the reaction Mo(NH)I* → Mo(HI)N* on Mo/N-terminated β-Mo2N(001) by RPBE//rev-vdW-DF2 (remark: this method puts whole depositions too far uphill; the program warned about an electronic state) -> reaction energy (each species adsorbed separately) 2.12 eV
decomposition of surface-bound O3 to surface-bound O2 and O on Ir(211) already carrying 9.1 O adatoms per nm², 1.09 nm² of surface per periodic cell by RPBE//rev-vdW-DF2 (remark: not checked against measurements; the layer rearranges into a higher form than its reference, and a lower one may exist; an adsorbed state may be short-lived; it may split as it lands; the layer has a lower arrangement that the search missed; the search may have missed a lower arrangement of the layer) -> reaction energy (each species adsorbed separately) -2.16 eV
clean W(110), reaction O2 → O* + O* (dissociative adsorption), cell cross-section 1.13 nm² parallel to the surface by r2SCAN+rVV10 (remark: not checked against measurements) -> reaction energy (from the separated reactants to the product) -7.60 eV, reaction energy (from the separated reactants to the product, at the best site found) -8.96 eV
surface reaction CH3NH_ads → CH3N_ads + H_ads on RuAl(110), Al/Ru termination by rev-vdW-DF2 (remark: not checked against measurements) -> reaction energy (each species adsorbed separately) -0.77 eV
the reaction CHCHN* → C2H2* + N* on Co/Si-terminated CoSi2(110) by optB88-vdW//rev-vdW-DF2 (remark: not checked against measurements) -> reaction energy (each species adsorbed separately) 0.38 eV
densified form of amorphous SiO2, reaction Si-O + HCl → Si-Cl + H-O of one molecule with one Si-O bond, lowest of all such bonds tested by PBE0-D3(BJ) on r2SCAN+rVV10 geometries (remark: the same calculation in r2SCAN+rVV10 missed its lab check on reaction energies; the glass is a bond-switching model) -> reaction energy (from the free gas and the empty glass, negative if favourable) -0.33 eV
Ge(111), with one H on each top Ge atom, etch step (*Ge)SiH2F → *GeF + SiH2(g) (SiH2 leaving), 1.25 nm² cell by HSE06-D3(BJ)//r2SCAN+rVV10 with a ωB97M-V cluster correction (remark: r2SCAN+rVV10 missed its lab check on desorption; other bonds change too) -> reaction energy (to the separated products) 3.63 eV
hydroxylated α-Al2O3(0001), with 15.3 bridging OH per nm², reaction O-H* + TiCp(NMe2)3 → O-Ti(C5H5)(NMe2)2* + HNMe2 (first ligand exchange), 1.37 nm² cell by RPBE//r2SCAN+rVV10 (remark: not checked against measurements; other bonds change too) -> reaction energy (from the separated reactants to the separated products) 1.18 eV
Al(CH3CH(CH2)CH3)2(ads) + ZrCl4(ads) → Al(CH3CH(CH2)CH3)2Cl(ads) + ZrCl3(ads) on Al-terminated D0₂₃-ZrAl3(110) by optB88-vdW//rev-vdW-DF2 (remark: this method puts whole depositions too far uphill) -> reaction energy (each species adsorbed separately) 0.58 eV
reaction H2O* + I* → HI* + OH* on Mo(321) precovered with 6.3 I per nm², 1.11 nm² of surface per periodic cell by r2SCAN+rVV10//rev-vdW-DF2 (remark: not checked against measurements; an adsorbed state may be short-lived) -> reaction energy (each species adsorbed separately) 0.71 eV
CNH2(ads) → CNH(ads) + H(ads) on tetragonal MoSi2(110) (Mo/Si termination) by RPBE//rev-vdW-DF2 (remark: not checked against measurements) -> reaction energy (each species adsorbed separately) 0.54 eV
reaction Rh(acac)(cod)* → Rh(acac)* + cod* on Rh(211), acac: acetylacetonate, cod: 1,5-cyclooctadiene by r2SCAN+rVV10//rev-vdW-DF2 (remark: this method puts whole depositions too far uphill; the slab's lower magnetic state isn't used) -> reaction energy (each species adsorbed separately) -0.56 eV
reaction Ti(CH3)Cl3* + H* → Ti(CH3)Cl2* + HCl* on the Si/Ti-terminated Ti5Si3(0001) surface by optB88-vdW//rev-vdW-DF2 (remark: this method puts whole depositions too far uphill; the program warned about an electronic state) -> reaction energy (each species adsorbed separately) 1.84 eV
Ta(110) with 0.8×10¹⁴ Cl/cm² on its terrace, etch step *TaOCl + *Cl → TaOCl2(g) (the Ta is an adatom, and takes Cl from the terrace), simulation cell with a 1.23 nm² cross-section parallel to the surface by rev-vdW-DF2//r2SCAN+rVV10 (remark: not checked against measurements; the open-shell product is less sure) -> reaction energy (to the separated products) 5.28 eV, desorption energy of the gaseous product 4.68 eV, desorption energy of the gaseous product (from its lowest adsorbed form found) 4.86 eV
reaction EtCpH* → (EtCp)* + H* on Al-terminated Ni2Al3(10-11), EtCpH: 1-ethylcyclopentadiene by rev-vdW-DF2 (remark: not checked against measurements) -> reaction energy (each species adsorbed separately) -0.25 eV
5-coordinated surface site of GaF3 (01-12), ligand transfer F* + SiCl4 → Cl* + SiFCl3, which hands Cl to a top Ga atom (originally bonded to 5 F; already with 1 Cl in place of as many F), simulation cell with a 2.01 nm² cross-section parallel to the surface by RPBE//r2SCAN+rVV10 (remark: not checked against measurements; other bonds change too; the ligand ends on another atom) -> reaction energy (from the separated reactants to the separated products) -0.87 eV, desorption energy of the gaseous product -1.18 eV